Cs2AuSbCl6 (space group #123), under 3 GPa pressure by GGA-PBEsol → volume change -8.680 %
NbP (space group #109), under 4 GPa pressure by GGA-PBEsol → volume change -1.878 %
GeBi2Se2Te2 (space group #119), under 4 GPa pressure by GGA-PBE → volume change -7.642 %
ScCuS2 (space group #156), under 3 GPa pressure by GGA-PBE → volume change -3.236 %
As2OTe2 (space group #129), under 4 GPa pressure by PBE+D3(BJ) → volume change -5.667 %
Ba3MgNb2O9 (space group #164), under 5 GPa pressure by r²SCAN → volume change -3.181 %
LaBiGa2O6 (space group #123), under 12 GPa pressure by GGA-PBE → volume change -5.883 %
Cd2LaTaN4 (space group I-4m2), at 12 GPa by GGA-PBEsol → volume change -6.811 %
Al4C2Ge (space group #160), under 3 GPa pressure by GGA-PBE → volume change -2.960 %
CdSiNSb (space group #156), under 0.5 GPa pressure by r²SCAN → volume change -0.698 %
YPb2TaO6 (space group P4/mmm), at 12 GPa by GGA-PBE → volume change -6.972 %
NbMoN2 (space group P-6m2), at 5 GPa by GGA-PBEsol → volume change -1.363 %
MoSi2-type TaNi2, under 3 GPa pressure by GGA-PBE → volume change -1.404 %
ScInN2 (space group #141), under 5 GPa pressure by GGA-PBEsol → volume change -2.416 %
AuSbSSe (space group R3m), at 3 GPa by GGA-PBEsol → volume change -7.639 %
NbMoS3Se (space group #156), under 6 GPa pressure by r2SCAN+D3(BJ) → volume change -8.484 %